{"formula": "the reaction Ru(cymene)(tmm)* → Ru(tmm)* + cymene* on Ru(0001) precovered with 1.9 tmm per nm²", "case": "1.59 nm² cell, cymene: p-cymene, tmm: trimethylenemethane", "xc": "rev-vdW-DF2", "remark": "DFT didn't follow the whole path", "Ru-C distance in the transition state (breaking bond) [Å]": 2.25, "magnitude of the transition state's imaginary frequency (rigid slab) [cm-1]": 103, "net Bader charge on the adsorbate in the transition state [e]": 0.10, "zero-point correction to the forward barrier [eV]": -0.05}
{"formula": "the reaction Ru(C6H6)(chd)* → Ru(chd)* + C6H6* on Al-terminated RuAl(100) precovered with 16.1 H per nm²", "case": "1.61 nm² cell, chd: 1,3-cyclohexadiene", "xc": "rev-vdW-DF2", "remark": "DFT didn't follow the whole path", "Ru-C distance in the transition state (breaking bond) [Å]": 2.22, "magnitude of the transition state's imaginary frequency (rigid slab) [cm-1]": 85, "net Bader charge on the adsorbate in the transition state [e]": -1.05, "zero-point correction to the forward barrier [eV]": -0.05}